At the PBE level, ordered Mg0.5Zn0.5O (space group R-3m) (remark: doubtful: it includes the strain energy of another functional's geometry) shows an energy difference ΔE with respect to the Cm phase of 39.10 meV atom⁻¹.